DFT results

With DFT (r2SCAN), we obtain for orthorhombic Hf2CoN (No. 63) (-2.4% uniaxial strain along [010]) a lowest optical phonon frequency at Γ (imaginary shown as negative) of 34.57 cm^-1.
Calculations on trigonal Li2BaCaAs2 (No. 164) with DFT (LDA) yield a lowest optical phonon frequency at Γ (imaginary shown as negative) of 75.26 cm^-1.
Calculations on orthorhombic CaAu (No. 63) with DFT (LDA) yield a lowest optical phonon frequency at Γ (imaginary shown as negative) of 64.38 cm^-1.
Calculations on orthorhombic Ba2IrO3 (No. 71) with DFT (r2SCAN) yield a lowest optical phonon frequency at Γ (imaginary shown as negative) of 82.89 cm^-1.